Calculated properties

Calculations on vanadium on the tantalum site in fergusonite lutetium tantalate in C2/c (at the allowed chemical potentials that minimize its formation energy) with r²SCAN with HSE06 band edges (remark: further charges may be stable) yield a formation energy (E_F = E_g/2) of 0.44 eV.
Calculations on an oxygen-on-nitrogen antisite in Ti3O3N2 in Cmcm (atomic chemical potentials pinned by the products of host decomposition) with r²SCAN with HSE06 band edges (remark: further charges may be stable) yield a formation energy (E_F = E_g/2) of -0.80 eV.
With r²SCAN with HSE06 band edges, we obtain for a native niobium interstitial in BaNb2O6 (barium metaniobate) in Pbam (at the allowed chemical potentials that minimize its formation energy) (remark: further charges may be stable) a formation energy (E_F = E_g/2) of -3.76 eV.
Calculations on copper on the zinc site in beta-zinc pyrophosphate (at the allowed chemical potentials that minimize its formation energy) with r²SCAN with HSE06 band edges yield a formation energy (E_F = E_g/2) of 0.05 eV.
With r²SCAN with HSE06 band edges, we obtain for a niobium-on-scandium antisite in Sc11Nb3O24 in P1 (lattice site 1a (0.18 0.36 0.88), growth environment most favourable for its incorporation) (remark: further charges may be stable) a formation energy (E_F = E_g/2) of -2.33 eV.
With r²SCAN+rVV10 with HSE06 band edges, we obtain for aluminum on the magnesium site in BaMgBiF in P4/nmm (at the allowed chemical potentials that minimize its formation energy) a formation energy (E_F = E_g/2) of 0.19 eV.
Calculations on chlorine on the oxygen site in C6H7BrO3 in P212121 (4a site (0.18, 0.53, 0.74), in equilibrium with the host's decomposition products) with r²SCAN+rVV10 with HSE06 band edges yield a formation energy (E_F = E_g/2) of 0.07 eV.
Calculations on a native magnesium interstitial in MgBeS2 in I-42d (at the allowed chemical potentials that minimize its formation energy) with r²SCAN with HSE06 band edges (remark: further charges may be stable) yield a formation energy (E_F = E_g/2) of 1.80 eV.
Calculations on gadolinium on the magnesium site in MgSiAsP in Cc (at the allowed chemical potentials that minimize its formation energy) with r²SCAN with HSE06 band edges yield a formation energy (E_F = E_g/2) of 1.78 eV.
With r²SCAN with HSE06 band edges, we obtain for a titanium interstitial in rutile tin dioxide in P42/mnm (at the allowed chemical potentials that minimize its formation energy) (remark: further charges may be stable) a formation energy (E_F = E_g/2) of -0.20 eV.
Calculations on an oxygen-on-sulfur antisite in Y2OS2 in P21/c (crystallographic site 4e at (0.18, 0.63, 0.58), synthesis conditions most favoring the defect) with r²SCAN with HSE06 band edges yield a formation energy (E_F = E_g/2) of 1.37 eV.
With r²SCAN with HSE06 band edges, we obtain for K on Ba's site in BaHI3O9 in P21/c (in equilibrium with the phases into which the crystal would decompose) a formation energy (E_F = E_g/2) of -0.12 eV.